DFT results

PBEsol on HSE06 bands run on Al₄CO₄ (aluminum tetraoxycarbide) in Cmc2₁, p-type carriers (remark: At their thermal speed the carriers would travel less than 0.5 nm between collisions, so transport in bands, which the calculation assumes, doesn't hold) finished: drift mobility at 300 K = 0.46 cm² V⁻¹ s⁻¹, μw (300 K) = 46 cm² V⁻¹ s⁻¹, diffusivity at 300 K = 0.012 cm²/s, τm(300 K) = 2.6 fs, acoustic phonon contribution to resistivity (to the nearest 5%) = 25, conductivity mass (300 K) = 10 m0
PBEsol on HSE06 bands run on rhombohedral tungsten disulfide, p-type carriers (remark: The mobility isn't shown to be converged with the carriers' mesh of wavevectors) finished: μ_drift (∥ a, 300 K) = 660 cm² V⁻¹ s⁻¹, carrier drift mobility in the c direction at 300 K = 330 cm² V⁻¹ s⁻¹
PBEsol on HSE06 bands with spin–orbit coupling run on chalcopyrite copper aluminum disulfide, p-type carriers finished: μ_drift (∥ a, 300 K) = 46 cm² V⁻¹ s⁻¹, carrier drift mobility in the c direction at 300 K = 79 cm² V⁻¹ s⁻¹
PBEsol on HSE06 bands run on hexagonal diamond Si in P63/mmc, electrons (remark: The power factor isn't converged with the carriers' mesh of wavevectors) finished: μ_drift (∥ a, 300 K) = 900 cm² V⁻¹ s⁻¹, carrier drift mobility in the c direction at 300 K = 210 cm² V⁻¹ s⁻¹
PBEsol on HSE06 bands run on tetragonal BaO2 in I4/mmm, electrons finished: drift mobility at 300 K = 28 cm² V⁻¹ s⁻¹, μw (300 K) = 14 cm² V⁻¹ s⁻¹, diffusivity at 300 K = 0.72 cm²/s, τm(300 K) = 8.8 fs, acoustic phonon contribution to resistivity (to the nearest 5%) = 5, conductivity mass (300 K) = 0.56 m0
PBEsol on HSE06 bands run on thortveitite (Sc2Si2O7) in C2/m, holes (remark: At their thermal speed the carriers would travel less than 0.5 nm between collisions, so transport in bands, which the calculation assumes, doesn't hold) finished: drift mobility at 300 K = 2.9 cm² V⁻¹ s⁻¹, μw (300 K) = 39 cm² V⁻¹ s⁻¹, diffusivity at 300 K = 0.075 cm²/s, τm(300 K) = 6.2 fs, acoustic phonon contribution to resistivity (to the nearest 5%) = 5, conductivity mass (300 K) = 3.7 m0
PBEsol on HSE06 bands run on luzonite Ga₃AlAs₄, free carriers (electrons) finished: drift mobility at 300 K = 5800 cm² V⁻¹ s⁻¹, μw (300 K) = 160 cm² V⁻¹ s⁻¹, diffusivity at 300 K = 150 cm²/s, τm(300 K) = 320 fs, acoustic phonon contribution to resistivity (to the nearest 5%) = 10, conductivity mass (300 K) = 0.097 m0
PBEsol on HSE06 bands with spin–orbit coupling run on 2H-tungsten diselenide, free carriers (electrons) finished: μ_drift (∥ a, 300 K) = 200 cm² V⁻¹ s⁻¹, carrier drift mobility in the c direction at 300 K = 210 cm² V⁻¹ s⁻¹
PBEsol on HSE06 bands run on delafossite copper indium oxide in R-3m, p-type carriers (remark: The power factor isn't converged with the carriers' mesh of wavevectors) finished: drift mobility at 300 K = 10 cm² V⁻¹ s⁻¹, μw (300 K) = 310 cm² V⁻¹ s⁻¹, diffusivity at 300 K = 0.26 cm²/s, τm(300 K) = 14 fs, acoustic phonon contribution to resistivity (to the nearest 5%) = 10, conductivity mass (300 K) = 2.4 m0
PBEsol on HSE06 bands run on GaAl₇N₈ in Cm, free carriers (electrons) finished: drift mobility at 300 K = 840 cm² V⁻¹ s⁻¹, μw (300 K) = 140 cm² V⁻¹ s⁻¹, diffusivity at 300 K = 22 cm²/s, τm(300 K) = 150 fs, acoustic phonon contribution to resistivity (to the nearest 5%) = 45, conductivity mass (300 K) = 0.31 m0
PBEsol on HSE06 bands run on 2H-gallium(II) sulfide, p-type carriers finished: drift mobility at 300 K = 61 cm² V⁻¹ s⁻¹, μw (300 K) = 74 cm² V⁻¹ s⁻¹, diffusivity at 300 K = 1.6 cm²/s, τm(300 K) = 19 fs, acoustic phonon contribution to resistivity (to the nearest 5%) = 10, conductivity mass (300 K) = 0.56 m0
PBEsol on HSE06 bands with spin–orbit coupling run on Zr₃GeO₈ in I-42m, free carriers (electrons) (remark: Along at least one direction, the mobility isn't converged; The power factor isn't converged with the carriers' mesh of wavevectors) finished: drift mobility at 300 K = 14 cm² V⁻¹ s⁻¹, μw (300 K) = 56 cm² V⁻¹ s⁻¹, diffusivity at 300 K = 0.36 cm²/s, τm(300 K) = 11 fs, conductivity mass (300 K) = 1.4 m0, total DOS mass md* at T = 300 K = 2.6 m0
PBEsol on HSE06 bands with spin–orbit coupling run on Ge₈Te₇Se in R3m, free carriers (electrons) (remark: Along at least one direction, the mobility isn't converged) finished: μ_drift (∥ a, 300 K) = 480 cm² V⁻¹ s⁻¹, carrier drift mobility in the c direction at 300 K = 1400 cm² V⁻¹ s⁻¹
PBEsol on HSE06 bands with spin–orbit coupling run on chalcopyrite zinc germanium phosphide in I-42d, p-type carriers (remark: The power factor isn't converged with the carriers' mesh of wavevectors) finished: μ_drift (∥ a, 300 K) = 460 cm² V⁻¹ s⁻¹, carrier drift mobility in the c direction at 300 K = 590 cm² V⁻¹ s⁻¹
PBEsol on HSE06 bands with spin–orbit coupling run on polar orthorhombic zirconia, free carriers (electrons) finished: μ_drift (∥ a, 300 K) = 4.1 cm² V⁻¹ s⁻¹, drift mobility along the b axis at 300 K = 4.1 cm² V⁻¹ s⁻¹, carrier drift mobility in the c direction at 300 K = 8.1 cm² V⁻¹ s⁻¹
PBEsol on HSE06 bands run on 2H-tin disulfide, free carriers (electrons) (remark: The power factor isn't converged with the carriers' mesh of wavevectors) finished: μ_drift (∥ a, 300 K) = 67 cm² V⁻¹ s⁻¹, carrier drift mobility in the c direction at 300 K = 32 cm² V⁻¹ s⁻¹
PBEsol on HSE06 bands with spin–orbit coupling run on wurtzite AlN in P63mc, holes finished: μ_drift (∥ a, 300 K) = 28 cm² V⁻¹ s⁻¹, carrier drift mobility in the c direction at 300 K = 130 cm² V⁻¹ s⁻¹
PBEsol on HSE06 bands run on rock-salt barium oxide, free carriers (electrons) finished: drift mobility at 300 K = 45 cm² V⁻¹ s⁻¹, μw (300 K) = 56 cm² V⁻¹ s⁻¹, diffusivity at 300 K = 1.2 cm²/s, τm(300 K) = 13 fs, acoustic phonon contribution to resistivity (to the nearest 5%) = 5, conductivity mass (300 K) = 0.51 m0
PBEsol on HSE06 bands run on In₄AsP₃ in P-43m, free carriers (electrons) finished: drift mobility at 300 K = 7400 cm² V⁻¹ s⁻¹, μw (300 K) = 150 cm² V⁻¹ s⁻¹, diffusivity at 300 K = 190 cm²/s, τm(300 K) = 330 fs, acoustic phonon contribution to resistivity (to the nearest 5%) = 0.00, conductivity mass (300 K) = 0.079 m0
PBEsol on HSE06 bands with spin–orbit coupling run on Ga8As7P in F-43m, holes finished: drift mobility at 300 K = 450 cm² V⁻¹ s⁻¹, μw (300 K) = 220 cm² V⁻¹ s⁻¹, diffusivity at 300 K = 12 cm²/s, τm(300 K) = 100 fs, acoustic phonon contribution to resistivity (to the nearest 5%) = 20, conductivity mass (300 K) = 0.40 m0
PBEsol on HSE06 bands with spin–orbit coupling run on CuPN2 in I-42d, holes (remark: The mobility isn't shown to be converged with the carriers' mesh of wavevectors) finished: μ_drift (∥ a, 300 K) = 14 cm² V⁻¹ s⁻¹, carrier drift mobility in the c direction at 300 K = 10 cm² V⁻¹ s⁻¹